* Cu1 Y3 Zn2 (P-3m1), on the lattice of Y3AuZn2: PBEsol calculated Eg 0.00 eV